Relaxed structures from a DFT study of cleavage through a sheet of Cu on Ir sites in the (111) plane of Ir (Fm-3m); 3.91 Cu per nm² or 1 per 4 primitive cells of the plane, neutral cell, cut between atomic planes 2.22 Å apart

They can include metastable forms, forms that only their symmetry keeps from distorting, and reference structures, such as a clean host or a free molecule. Many lattices were held, and may come from another functional. Learned potentials proposed many of the starting structures, and made any amorphous part.

A slab (1 Cu and 27 Ir atoms), relaxed in r2SCAN with the first 4 atoms held:
28
Lattice="5.4355 0 0 2.7177 4.7073 0 0 0 25.8" pbc="T T F"
Ir 1.359 0.784 12.907
Ir 4.077 0.784 12.907
Ir 2.718 3.138 12.907
Ir 5.436 3.138 12.907
Ir 1.359 0.784 6.302
Ir 4.077 0.786 6.302
Ir 2.719 3.137 6.302
Ir 5.434 3.137 6.302
Ir 2.718 1.569 8.464
Ir 5.435 1.569 8.464
Ir 4.077 3.922 8.464
Ir 6.795 3.922 8.463
Ir 0.001 0 10.674
Ir 2.718 0 10.674
Ir 1.359 2.353 10.674
Ir 4.077 2.353 10.68
Ir 2.717 1.568 15.138
Ir 5.437 1.568 15.138
Ir 4.077 3.924 15.138
Ir 6.795 3.922 15.116
Ir 0.005 0.002 17.337
Ir 2.713 0.002 17.337
Ir 1.359 2.348 17.337
Ir 4.077 2.353 17.356
Ir 4.077 0.78 19.495
Ir 2.714 3.14 19.495
Ir 5.439 3.14 19.495
Cu 1.359 0.784 19.602

A periodic cell of the crystal with a sheet of the guest (CuIr27), relaxed in r2SCAN:
{"group": "R-3m", "cell": {"a": 5.435, "c": 46.524}, "sites": [["Cu", "3a", 0, 0, 0], ["Ir", "6c", 0, 0, 0.1427], ["Ir", "6c", 0, 0, 0.2864], ["Ir", "6c", 0, 0, 0.4284], ["Ir", "9e", 0, 0.5, 0], ["Ir", "18h", 0.0002, 0.5001, 0.5716], ["Ir", "18h", 0.0004, 0.5002, 0.1427], ["Ir", "18h", 0.0006, 0.5003, 0.286]]}
